{"formula": "CdSiN2", "sg": "Pna21", "case": "O substituting for N (site 2 of 2), 1 in 16", "xc": "r²SCAN+rVV10", "energy of substitution [eV]": -1.23}
{"formula": "triclinic GeSi₃C₃Sn", "sg": "P1", "case": "point defect As_C (site 6 of 6), 1 out of 12", "xc": "r²SCAN+SOC", "remark": "doubtful: it includes the strain energy of another functional's geometry", "energy of substitution [eV]": 0.63}
{"formula": "LiO₂Cl", "case": "point defect Br_Cl in a sheet, 1 out of 8", "xc": "PET-OMat-S (machine-learned potential)", "energy of substitution [eV]": 0.32}
{"formula": "triclinic Nb₅Ni₄P₄", "sg": "P-1", "case": "point defect Co_Ni, 1 out of 8", "xc": "r2SCAN", "energy of substitution [eV]": 0.43}
{"formula": "InSb-IV", "sg": "Cmcm", "case": "Ru substituting for In (site 1 of 2), 1 in 12", "xc": "HSE06", "remark": "doubtful: it includes the strain energy of another functional's geometry", "energy of substitution [eV]": 1.20}
{"formula": "Cu2O", "sg": "Pn-3m", "case": "Mo substituting for Cu, 1 in 32", "xc": "r²SCAN+rVV10", "energy of substitution [eV]": 1.83}
{"formula": "tetragonal Y₂Pt₂Sn", "sg": "P4/mbm", "case": "point defect Ni_Pt, 1 out of 12", "xc": "BEEF-vdW", "remark": "doubtful: it includes the strain energy of another functional's geometry", "energy of substitution [eV]": 1.28}
{"formula": "trigonal MgZn₂SeTe₂", "sg": "P3m1", "case": "point defect I_Te (next to 3 Mg and 1 Zn), 1 out of 18", "xc": "MACE-MPA-0+D3(BJ) (machine-learned potential)", "energy of substitution [eV]": -0.55}
{"formula": "B1 cadmium selenide", "case": "point defect Lu_Cd, 1 out of 16", "xc": "BEEF-vdW", "energy of substitution [eV]": -3.44}
{"formula": "rhombohedral K5AuBi2", "sg": "R-3m, rhombohedral", "case": "potassium-site rubidium (next to 6 Bi and 8 K), on 1 of 20 sublattice sites", "xc": "r2SCAN", "energy of substitution [eV]": -0.01}
{"formula": "tetragonal Pd₃AuZn₄", "sg": "P4/mmm", "case": "point defect Hg_Au, 1 out of 4", "xc": "r2SCAN", "energy of substitution [eV]": 0.76}
{"formula": "hexagonal Pt₂B", "sg": "P6₃/mmc", "case": "point defect Ti_Pt, 1 out of 16", "xc": "HSE06", "energy of substitution [eV]": -1.40}